DFT results

single Mo atom on suspended 1H-MoS2 monolayer with three S-column vacancies surrounding a single ring by rev-vdW-DF2 on r²SCAN+rVV10 geometries (remark: not checked against measurements; leaving the opening costs more) -> energy barrier for passing through the monolayer from the landing site 1.78 eV
pararammelsbergite (nickel diarsenide), r²SCAN geometry, a < b < c setting by r²SCAN+SOC -> v_F (Fermi-surface average) 3.95 ×10⁵ m/s
isolated P⁰–Cu⁰ atom pair, lowest-lying state found, central collision (b = 0), energy in the centre-of-mass frame by scalar-relativistic MP2 (remark: not checked against measurements) -> distance of closest approach at 1 eV 1.599 Å, distance of closest approach at 3 eV 1.514 Å, distance of closest approach at 10 eV 1.347 Å, distance of closest approach at 30 eV 1.135 Å, distance of closest approach at 100 eV 0.884 Å, distance of closest approach at 300 eV 0.685 Å
interstitial N at the coincidence interface of C54 TiSi2(001) with Ru(0001), one solute atom per 0.79 nm², matched at 1:3 surface cells, rotated by 29.9°, Ru strained by 2% and 1.4%, with a the shortest axis and c the longest by DFT-PBEsol (remark: the same calculation in r2SCAN missed its lab check; an idealized interface, with no sites tried inside the Ru; the conductor would break within itself first) -> Rice-Wang change in work of separation per solute atom, solute on the Ru fracture surface (negative if embrittling) -1.65 eV
ion-pair production in the gas phase (e + Al(OAc)3 → Al(OAc)2⁺ + OAc⁻ + e) by ωB97M-V//ωB97X-D3(BJ) (remark: not checked against measurements) -> thermodynamic threshold (T = 0 K) 8.24 eV
Mo at the Σ5 (210)[001] symmetric tilt grain boundary in fcc Ir, substituting for Ir, 6.05 solute atoms per nm² by DFT (r2SCAN) -> closest Mo-Ir approach 2.59 Å, Bader charge of the Mo solute 1.21 e, extra boundary-normal displacement of the grains compared with the clean boundary (positive = expansion) 0.02 Å
wurtzite aluminium nitride (P6_3mc, hexagonal), interstitial Ni, defect conc. 1E20/cm3, q = +2, 2 unpaired e⁻, directional avg., excl. free-carrier scattering by HSE06 (partly with r²SCAN force constants) + T-matrix and Boltzmann transport (remark: the same calculation in r2SCAN missed its lab check on dopants that give free carriers; the defect's scattering is probably a little low; leaves out scattering by the defect's spin or reorientation) -> 200 K lattice thermal conductivity 228 W m-1 K-1, 400 K lattice thermal conductivity 119 W m-1 K-1, 600 K lattice thermal conductivity 84.1 W m-1 K-1
gas-phase dissociation MoO2Cl2(NHMe2) → MoOCl2(NHMe2) + O by r²SCAN-D4//ωB97X-D3(BJ) (remark: not checked against measurements; a ground state's spin is unsure) -> dissociation energy at 0 K 5.97 eV
beta-Ga2O3 (C2/m), interstitial Pt by G₀W₀@r²SCAN + r²SCAN relaxation energies (remark: a lower state may be missing; spin-orbit coupling matters here, and is left out; less sure for a partly filled d or f shell; the host's gap may be too narrow; not converged with the cell's size; not checked against measurements) -> (2+/0) transition level above the valence band 2.75 eV
rearrangement of adsorbed Ta(NH)Br2 to adsorbed Ta(HBr)NBr on the N-terminated (10-11) surface of ε-TaN by harmonic transition-state theory on optB88-vdW//rev-vdW-DF2 (remark: the same calculation in rev-vdW-DF2 missed its lab check on barriers; only an estimate, as no saddle converged) -> base-10 logarithm of the forward reaction rate constant in s⁻¹ at 200 °C -12.5, base-10 logarithm of the forward reaction rate constant in s⁻¹ at 300 °C -7.9, base-10 logarithm of the forward reaction rate constant in s⁻¹ at 400 °C -4.6, log10 of the reverse rate constant in s⁻¹ at 300 °C 10.4
a-Si3N4 surface bearing 4.3 NH2 groups and 4.3 NH groups per nm², reaction [C2H3O2]* + Mo(cht)(CO)3 → [C2H3O2]Mo(cht)(CO)2* + CO (Mo(cht)(CO)3 = tricarbonyl(cycloheptatriene)molybdenum) at a full inhibitor layer of acetic acid (bound by AcOH + NH2* → C2H3O2* + NH3; 4.3 per nm²), less one molecule per cell,, in-plane cell area 1.16 nm² by r²SCAN+rVV10 (remark: not checked against measurements; an unconfirmed saddle; its edge-sharing tetrahedra may be unusually reactive; one patch of a glass that a learned potential made; the slab has a lower form) -> energy of the transition state with respect to the separated reactants 0.72 eV, activation energy from the adsorbed state 1.58 eV
the gas-phase dissociative electron attachment e⁻ + Si(OMe)3(OEt) → Si(OMe)3⁻ + OEt by ωB97M-V//ωB97X-D3(BJ) (remark: not checked against measurements; a structure keeps a stray imaginary mode) -> thermodynamic threshold (T = 0 K) 3.81 eV
amorphous InGaZnO4 with a low mass density of 4.75 g cm⁻³, Zn atom (bonded to 4 O at 1.84 to 2.08 Å), non-defective cell, melt-quench realization 1 by r²SCAN with semicore states (remark: such values missed their lab check; a learned potential made the glass) -> ⁶⁷Zn C_Q 29.9 MHz
ZB indium(III) arsenide, Sb at the As position, neutral defects at 1e20 cm⁻³ by PBEsol (partly with r²SCAN force constants) + T-matrix and Boltzmann transport (remark: the same calculation in r2SCAN missed its lab check; the host's gap nearly or wholly closes in this functional) -> lattice thermal conductivity κ_L at 300 K in the mass-only approximation for defect scattering 18.9 W m-1 K-1, phonon thermal conductivity at 300 K with defect-induced force-constant changes but no mass difference 19.0 W m-1 K-1
the reaction Ni(acac)2* → Ni(acac)* + acac* on Al/Ni-terminated NiAl(110) precovered with 1.8 acac per nm², 1.64 nm² cell, acac: acetylacetonate by harmonic transition-state theory on RPBE//rev-vdW-DF2 (remark: DFT didn't follow the whole path; may be too fast, as any rise to the separated fragments isn't counted) -> log10 of the reactive sticking coefficient at 300 °C, neglecting site blocking by the layer -22.1
adlayer of Cp on Si-terminated MnP-type RhSi(011) (axes b < a < c), slab cell with a surface area of 1.58 nm² by r²SCAN+rVV10//rev-vdW-DF2 (remark: not checked against measurements) -> E_form per adsorbate (mean, 0.6 nm⁻², reference states CH4(g), H2(g)) 5.64 eV, E_form per adsorbate (mean, 1.3 nm⁻², reference states CH4(g), H2(g)) 5.74 eV, E_form per adsorbate (mean, 1.9 nm⁻², reference states CH4(g), H2(g)) 5.79 eV, E_form per adsorbate (mean, 2.5 nm⁻², reference states CH4(g), H2(g)) 5.79 eV, E_form per adsorbate (mean, 3.2 nm⁻², reference states CH4(g), H2(g)) 5.88 eV, E_form per adsorbate (mean, 3.8 nm⁻², reference states CH4(g), H2(g)) 5.98 eV
vacancy-compensated Ca-doped Pca2₁ Hf0.5Zr0.5O2, Ca on 3.12% of cation sites and vacancies on 1.56% of O sites, (001) thin film, in-plane biaxial strain -1%, one Zr16Hf15CaO63 quasirandom supercell, homogeneous ferroelectric switching along the Pbcm path in which O²⁻ penetrates the cation planes by DFT (r2SCAN) (remark: not checked against measurements) -> activation barrier for ferroelectric switching 158.9 meV per formula unit, total energy change on polarization reversal with the dopant configuration frozen 0.9 meV per formula unit, switched charge density along c divided by two (P_s) 66.2 μC/cm²
α-cristobalite SiO2(101) slab bearing 4.9 single silanols (≡Si-OH) per square nanometer of surface, band of the antisymmetric C-H stretch of CH3 bonded to N (the highest in wavenumber of 3 such; one mode per cell) at the reacting site after the step O-H* + Hf(NEtMe)4 → O-Hf(NEtMe)3* + HNEtMe, 1.6 nm² per periodic cell by r²SCAN+rVV10 (remark: not checked against measurements; the product may have lower forms) -> IR intensity per cell from the dynamic dipole normal to the surface 4.2 km/mol
PH3 adsorbed on amorphous HfO2 (F: 6.7 nm⁻²), coverage 0.84 × 10¹⁴ cm⁻², molecular state by ωB97M-V//r²SCAN+rVV10 (remark: not checked against measurements; one small patch, and a learned potential made the glass; the surface is metastable, as it has a lower form; a bond of the surface opens) -> adsorption energy, defined as E(adsorbate/surface) − E(surface) − E(free adsorbate) -0.80 eV
gas-phase silylation Ir(acac)(CO)2 + SiH2Cl2 → Ir(SiHCl2)(CO)2 + Hacac, Hacac: acetylacetone (enol), acac: acetylacetonate by ωB97X-D3(BJ) -> R_Ir–O (reacting bond in reactant 1) 2.04 Å, Mayer's bond order for the reacting iridium-oxygen bond in the first-listed reactant 0.94, Hirshfeld charge q_Ir in reactant 1 0.09 e, d(H–Si) of the reacting bond in the second reactant 1.47 Å, Mayer bond index for the H-Si bond that reacts in the second reactant 0.94
amorphous phase of In-Ga-Zn-O with 3:1:1 cation stoichiometry, In atom (neighbours O at 2.06, 2.10, 2.13 and 2.17 Å; H at 1.85 Å; nearest metal Ga at 3.10 Å; 1.85 Å from the defect) at an O vacancy holding one H (charge +1; as H on metal; the missing O was bonded to 2 In and 1 Zn; nearest metals In at 1.9 Å, In at 2.2 Å, Zn at 3.0 Å, Ga at 3.2 Å and In at 3.7 Å) by HSE06 ΔSCF on r²SCAN geometries (remark: not checked against measurements; a learned potential made the glass; includes a lasting rearrangement of the glass; without the cell's charged background, about 0.2 eV higher per unit of positive charge) -> In 3d core-level binding energy shift relative to the In average in the defect-free film -0.17 eV
Sr2SnO4 member of the Ruddlesden-Popper homologous series, stress-free P42/ncm structure, axes of the undistorted Ruddlesden-Popper cell, a ≤ b by DFT-PBEsol (remark: the same calculation in r2SCAN+rVV10 missed its lab check) -> ω_soft (E ∥ a) 142 1/cm, soft-mode frequency ω_s in the b direction 142 1/cm, soft-mode frequency along the c axis 176 1/cm, fraction of the a-axis ionic permittivity due to the soft mode 0.25, fractional soft-mode contribution to ε_ion along b 0.25, c-axis soft-mode contribution normalized to the c-axis ionic dielectric constant 0.45
NiSi2 (Fm-3m), Co on Ni's site by DFT (r2SCAN) (remark: not checked against measurements; the real crystal may never be dilute in its defects) -> ΔE_f relative to the most stable Co site (Ni-rich limit set by E_f = 0 for a native defect) 0.00 eV, ΔE_f relative to the most stable Co site (Si-rich limit set by E_f = 0 for a native defect) 0.00 eV, ΔE_f relative to the most stable Co site (midpoint chemical potentials) 0.00 eV
amorphous phase of In-Ga-Zn-O with 1:1:4 cation stoichiometry, O atom (neighbours Zn at 1.90 Å (which has 3 O), Ga at 1.93 Å (5 O), In at 2.16 Å (4 O); 2.15 Å from the defect) at an O vacancy (charge +2; the missing O was bonded to 1 In and 3 Zn; nearest metals In at 1.6 Å, Zn at 2.5 Å, Zn at 2.5 Å, Zn at 2.7 Å and Ga at 3.0 Å), spectrum broadened by 1 eV, photon energies calibrated using the experimental ZnO peak by LAK with a full core hole on r²SCAN geometries (remark: such values missed their lab check; a learned potential made the glass) -> oxygen K-edge XAS onset (0.25 Mb cross-section threshold) 531.26 eV, O K-edge XAS centroid (528–548 eV) 538.51 eV, X-ray absorption peak energy E_p (O K edge, 1st of 5 peaks) 532.6 eV, photon energy of O K-edge absorption peak 2 of 5 536.2 eV, O K-edge XAS peak energy E_peak (3rd of 5) 538.3 eV, position of the 4th of 5 absorption peaks at the O K edge 541.4 eV
non-crystalline In-Ga oxide of metal composition In:Ga = 2:1, In atom (bonded to 6 O; 3.48 Å from the defect) at interstitial H (charge -1; as H on metal; nearest metals In at 1.9 Å, In at 2.0 Å, In at 2.4 Å, Ga at 2.7 Å and Ga at 3.2 Å) by DFT (r2SCAN) (remark: such values missed their lab check, which had only other elements; a learned potential made the glass; usually not the lowest form at this charge) -> quadrupole coupling constant C_Q of ¹¹⁵In 229 MHz, electric field gradient asymmetry parameter 0.46
Ge(100)-(2×1), with one OH and one H on each dimer, and every OH on the same side of the row, B atom (in BCl2; bonded to 2 Cl, and to O of the surface) of the adsorbed product of the step O-H* + BCl3 → O-BCl2* + HCl, coverage 0.78 per nm² by r²SCAN ΔSCF on r²SCAN+rVV10 geometries (remark: not checked against measurements; the product may have lower forms; less sure, as electrons probably drifted into a level that the hole pulls down) -> ΔBE(B 1s) vs. gas-phase BCl3 (reference B bonded to 3 Cl) -2.71 eV, B 1s BE shift due to final-state effects, referenced to B with 3 bonded Cl neighbors in BCl3 vapor -1.64 eV
gaseous Fe(CO)4(PH3)⁺, doublet, cation of: tetracarbonyl(phosphine)iron by ωB97X-D3(BJ) -> Hirshfeld spin pop. per CO ligand (max) 0.03, Hirshfeld spin population (N_α − N_β) of the phosphine moiety 0.02
F-covered Cu(110) at a coverage of 5.6 F atoms/nm², starting from the clean surface, removal of one surface atom as Cu(g), 0.72 nm² slab cell by RPBE//r²SCAN+rVV10 (remark: not checked against measurements; an upper bound) -> removal energy at the easiest site found, with any ligands taken from the surface 3.43 eV
isolated Te⁰–Pb⁰ atom pair, lowest-lying state found, central collision (b = 0), energy in the centre-of-mass frame by scalar-relativistic ωB97M-V (remark: not checked against measurements) -> distance of closest approach at 300 eV 1.049 Å, distance of closest approach at 1000 eV 0.786 Å, distance of closest approach at 3000 eV 0.576 Å
one calcium atom on an unsupported, defect-free monolayer of GaSe, at the energy maximum along the penetration reaction coordinate by r²SCAN+rVV10 -> structural deformation energy of the sheet 3.42 eV
reaction Ti(CH3CH(CH2)O)(CH3CH(CH3)O)* → Ti(CH3CH(CH3)O)* + CH3CH(CH2)O* on Si/Ti-terminated C54-TiSi2(131) (axes a < b < c) by r²SCAN+rVV10//rev-vdW-DF2 (remark: the same calculation in rev-vdW-DF2 missed its lab check; the barrier may be too low, as DFT didn't follow the whole path) -> activation energy from the adsorbed reactant 1.76 eV
gas-phase reaction B(NH2)2(NMe2) → B(NH2)2 + NMe2 by PBE0-D3(BJ) (remark: not checked against measurements) -> bond dissociation energy at 298 K (as an enthalpy) 447.2 kJ/mol, reaction entropy change at 298 K, 1 bar 182 J/(mol K)